Simulation summary

Compound, Symmetry, Case, Theory, Remark, Result
"CH₃NH₂* → CH₂NH₂* + H* step on the Si-terminated RhSi(011) slab (MnP prototype, axes b < a < c)", -, -, r2SCAN+rVV10//rev-vdW-DF2, the same calculation in rev-vdW-DF2 missed its lab check, activation barrier from the adsorbed reactant 1.57 eV; energy of the transition state relative to the gas-phase reactant -0.05 eV
reaction SiHI2* → SiHI* + I* on Si-terminated ZrSi2(021) (axes c < a < b), -, -, optB88-vdW//rev-vdW-DF2, the same calculation in rev-vdW-DF2 missed its lab check, activation barrier from the adsorbed reactant 0.09 eV
borophosphosilicate glass with three B and two P to 14 Si (modelled as Si28B6P4O75), -, "reaction Si-O + H2 → Si-H + H-O of one molecule with one Si-O bond, at one 1.62 Å bond picked as typical, with the attacked Si bonded to 4 O, and the leaving O to 2 Si at an angle of 136° to the bond", r2SCAN+rVV10, this method missed its lab check on reaction energies; the glass is a bond-switching model, "free energy of reaction (each gas at 1 bar, 25 °C) 1.81 eV; free energy of reaction (each gas at 1 bar, 400 °C) 2.29 eV; free energy of reaction (each gas at 1 bar, 900 °C) 2.92 eV"
a-InGaZnO₄ obtained at a quenching rate of 3 K ps⁻¹, -, "Zn atom (bonded to 4 O and 1 H; to 4 O without the defect; 1.87 Å from the defect) at interstitial H (charge -1; as H on metal; nearest metals Zn at 1.7 Å, Zn at 1.9 Å, In at 2.2 Å, Ga at 2.7 Å and Ga at 3.1 Å)", r2SCAN, "not checked against measurements; a learned potential made the glass; usually not the lowest form at this charge; includes a lasting rearrangement of the glass; without the cell's charged background, about 0.2 eV higher per unit of positive charge; with the core hole its sign may differ", initial-state Zn 1s binding-energy shift (relative to its element's mean in the defect-free film) 0.14 eV; initial-state Zn 1s binding-energy shift (relative to the same atom without the defect) -0.04 eV
"1,2,4-triazole adsorbed on diamond(100)-(2×1), with one H on each dimer atom", -, "coverage 0.99 per nm², intact", r2SCAN+rVV10, -, shortest nonbonded distance from adsorbate N to surface H 2.65 Å; largest change in C-N bond length on adsorption 0.001 Å; largest change in C-H bond length on adsorption 0.001 Å; largest change in N-H bond length on adsorption 0.001 Å
fourth intermediate in the aqueous cleavage of the Si-O bond of Si(OSiH3)3-OH (a cluster model of SiO2) by HF with HCl, -, "3 further explicit waters, etchant at 1 mol/L, its parts already together, associative path; at this point: adduct", ωB97M-V/SMD//B3LYP-D4, -, Si-O Wiberg bond order (bond to the leaving group) 0.31; intrinsic atomic orbital charge on the central Si 1.93 e; intrinsic atomic orbital charge on the leaving O -0.68 e; Si-F Wiberg bond order (new bond) 0.53
the reaction Mo(PhMe)2(g) + 22 (CH3)2NNH2(g) → Mo(s) + 22 HN(CH3)2(g) + 14 HCN(g) + 8 NH3(g), -, -, ωB97M-V with measured sublimation enthalpies, this method missed its lab check, reaction enthalpy at 298 K -8.68 eV
β-Si₃N₄(0001) with NH₂ and NH coverages of 6.0 and 6.0 nm⁻², -, "etch step (*N)2(*NH)Hf(NH2) + HF(g) + H2O(g) → (*N)2(*NH)HfF + H2O(g) + NH3(g) (HF replacing NH2, with H2O as the proton's relay; Hf in place of the reacting Si atom; the site also has a dative bond to *NH), lateral cell size: 1.50 nm²", HSE06-D3(BJ)//r2SCAN+rVV10, the saddle covers only a later part of the step; the saddle may be that of another motion, computed gap of the thin slab with its surface states (at the transition state) 4.31 eV
reaction IrH(PF3)4(g) + Al(C2H5)3(g) → IrAl(s) + 4 PF3(g) + 3 C2H4(g) + 2 H2(g), -, -, r2SCAN+rVV10//rev-vdW-DF2, "this method missed its lab check, putting depositions too far uphill", electronic reaction energy 3.97 eV; reaction free energy with each gas at 1 bar (200 °C) -1.42 eV; reaction free energy with each gas at 1 bar (300 °C) -2.39 eV; reaction free energy with each gas at 1 bar (400 °C) -3.35 eV
amorphous In-Ga-Zn oxide (In:Ga:Zn = 3:1:2), -, "O atom (neighbours In at 2.07 Å (which has 5 O), In at 2.08 Å (4 O), In at 2.19 Å (6 O); 2.3 Å from the defect) at an O vacancy holding one H (charge +1; as H on metal; the missing O was bonded to 2 In and 1 Ga; nearest metals Ga at 1.8 Å, In at 2.2 Å, In at 2.4 Å, Ga at 3.4 Å and Zn at 3.5 Å)", r2SCAN, such values missed their lab check; a learned potential made the glass, quadrupole coupling C_Q of ¹⁷O 5.10 MHz; field-gradient asymmetry η 0.30
H-terminated Ge(001)-(2×1), -, "reaction SiH2Cl2(g) + H* → SiH2Cl* + HCl(g) (exchange with a surface group; the two bonds swap partners) at a surface Ge atom, 2.56 nm² simulation cell", ωB97M-V//r2SCAN+rVV10, not checked against measurements, "activation barrier (from the adsorbed state) 1.94 eV; transition-state energy (relative to the separated reactants) 1.57 eV; reverse barrier (from the adsorbed products) 1.33 eV; overall barrier (largest rise from any state to a later one, desorption included) 1.94 eV"
"H₂O/IrO₂(110), clean surface", -, "molecular adsorption, coverage 0.83 nm⁻²", vdW-DF2, the thin slab distorts, shortest bond from adsorbate O to surface Ir 2.19 Å
MoF₆* + Si* → MoF₅* + SiF* on Si-terminated tetragonal MoSi₂(112), -, -, harmonic transition-state theory on r2SCAN+rVV10//rev-vdW-DF2, "the same calculation in rev-vdW-DF2 missed its lab check on barriers; the surface itself rearranges; a lower path, on which other bonds change too, may exist; only an estimate, as no saddle converged", "log10 of the forward rate constant in s⁻¹ (200 °C, per site at unit coverages) -17.5; log10 of the forward rate constant in s⁻¹ (300 °C, per site at unit coverages) -12.5; log10 of the forward rate constant in s⁻¹ (400 °C, per site at unit coverages) -8.9; log10 of the backward rate constant in s⁻¹ (300 °C, per site at unit coverages) -18.6"
P at the Σ7 (321)[-111] symmetric tilt grain boundary in fcc Rh, -, one solute atom per 0.81 nm², r2SCAN, not checked against measurements; the host has moments that may be an artifact, free-surface segregation energy from a substitutional site in bulk Rh (negative if bound) (solute left where the cleavage finds it) -2.54 eV
(1̄11)-oriented monoclinic HfO₂ after surface hydroxylation (2.3 × 10¹⁴ terminal and 2.3 × 10¹⁴ bridging OH groups/cm²), -, "surface Hf atom (bonded to 6 O, and to O of the adsorbate; 1.6 Å below the adsorbate-free surface's top heavy atom) beside intact adsorbed (3-aminopropyl)triethoxysilane, coverage 0.76 × 10¹⁴ cm⁻²", HSE06 ΔSCF on r2SCAN+rVV10 geometries, "its lab check passed, but had no case like this; partly dissociated, with a bond stretched by over 18%; a bond of the surface opens; less sure for a transition metal in a compound", core-level Hf 4f7/2 binding-energy shift (relative to the substrate's own line) -0.14 eV
wurtzite ZnO, P63mc, "Li on Zn's site next to interstitial H, charge 0, C3v symmetry, local vibrational mode: the 3rd highest of 5, shared by the defect's Li and H, 2-fold degenerate", PBEsol at r2SCAN's lattice, "its lab check passed, but had no case like this; may lie within the host's longitudinal optical band", harmonic wavenumber 578 cm-1